Compound, Symmetry, System, Theory, Remark, Result
Zr5Al2C3, R-3m, -, DFT (PBEsol), -, average DOS within approximately ±0.2 eV of the Fermi level 0.311 states/eV per atom
Mn3CuAu2Sn2, Amm2, +1% uniaxial strain along [100], DFT (PBE), -, average DOS within approximately ±0.2 eV of the Fermi level 0.768 states/eV per atom; degree of spin polarisation around E_F -42.57 %; highest spin moment of any atom 3.407 μ_B; energy relative to the unstrained structure 0.388 meV/atom; uniaxial tensile stress (negative in compression) 0.679 GPa
fcc Ag, -, -, DFT (PBE), -, average DOS within approximately ±0.2 eV of the Fermi level 0.275 states/eV per atom; mean magnitude of the group velocity on the Fermi surface 13.91 10⁵ m/s
GaAlNAs, P3m1, +1.5% uniaxial strain along [1-100], rev-vdW-DF2, -, average DOS within approximately ±0.2 eV of the Fermi level 0.140 states/eV per atom; uniaxial tensile stress (negative in compression) 1.256 GPa
YIn3, Pm-3m, on the lattice of YTl3, SCAN, -, average DOS within approximately ±0.2 eV of the Fermi level 0.431 states/eV per atom
V2HfTa2C5, Immm, -0.8% biaxial strain in the (010) plane, DFT (PBE), "doubtful: the k-mesh, or the interpolation on it, may be too coarse", average DOS within approximately ±0.2 eV of the Fermi level 0.372 states/eV per atom
ordered Ta0.5Nb0.5C, R-3m, +1.5% biaxial strain in the (0001) plane, DFT (PBEsol), -, average DOS within approximately ±0.2 eV of the Fermi level 0.354 states/eV per atom; mean magnitude of the group velocity on the Fermi surface 7.162 10⁵ m/s
ordered ZnSe0.75S0.25, Pm-3m, -, DFT (PBE), doubtful, average DOS within approximately ±0.2 eV of the Fermi level 0.256 states/eV per atom
hcp Mg, P63/mmc, -3.6% biaxial strain in the (11-20) plane, rSCAN, -, average DOS within approximately ±0.2 eV of the Fermi level 0.347 states/eV per atom; half-trace of the in-plane stress tensor (compression negative) -2.360 GPa
ReMoO6, Amm2, -, rVV10, -, average DOS within approximately ±0.2 eV of the Fermi level 0.202 states/eV per atom
CdGeSe2, P4mm, on the lattice of CdSnSe2, r2SCAN+rVV10, -, average DOS within approximately ±0.2 eV of the Fermi level 0.172 states/eV per atom; mean magnitude of the group velocity on the Fermi surface 4.258 10⁵ m/s
BiRuAl2Se6, R3, at 5 GPa, DFT (PBE), -, average DOS within approximately ±0.2 eV of the Fermi level 0.440 states/eV per atom
PbGeCSi, R3m, at 4 GPa, DFT (r2SCAN), -, average DOS within approximately ±0.2 eV of the Fermi level 0.330 states/eV per atom; mean magnitude of the group velocity on the Fermi surface 10.12 10⁵ m/s
RhCu2Al3, Fmm2, at 5 GPa, DFT (PBE), -, average DOS within approximately ±0.2 eV of the Fermi level 0.360 states/eV per atom
3C-BaRuO3, -, -, DFT (PBE), -, average DOS within approximately ±0.2 eV of the Fermi level 0.494 states/eV per atom; degree of spin polarisation around E_F -2.60 %
TiCoNiAl, Pmmm, -, revPBE, -, average DOS within approximately ±0.2 eV of the Fermi level 0.887 states/eV per atom; mean magnitude of the group velocity on the Fermi surface 3.031 10⁵ m/s